Task: estimate the r²SCAN+rVV10 result for the band of the bend of OH bonded to Si (mixed with the Si-O stretch of OH bonded to Si; motion of the slab's own bonds; 5 modes per cell) at the reacting site after the step Zr-O-H* + HfCl4 → Zr-O-HfCl3* + HCl (earlier: ZrCl4 binds at O-H and loses Cl as HCl, then H2O replaces the grafted group's Cl with OH, releasing HCl (three times)) on α-cristobalite SiO₂(101) with a single-silanol density of 4.9 nm⁻² (simulation cell of 1.6 nm²) (remark: such values missed their lab check in r2SCAN+rVV10; the product may have lower forms).
Answer: harmonic wavenumber of the band's lowest mode 864 cm-1, harmonic wavenumber of the band's highest mode 930 cm-1, harmonic wavenumber (as seen by a field normal to the surface) 910 cm-1 and harmonic wavenumber (as seen by a field parallel to the surface) 905 cm-1

Q: What does BEEF-vdW on rev-vdW-DF2 geometries give for an ordered monolayer of the thiol C11H22S (R-SH → RS* + H*, R = undec-10-enyl, H* on a surface anion) on clean monoclinic HfO₂(001) (remark: this kind of calculation missed its lab check; at one density or more, includes a rearrangement of the surface)?
A: The packing density with the lowest energy per molecule (out of 2.53 and 3.79) is 2.53 molecules/nm².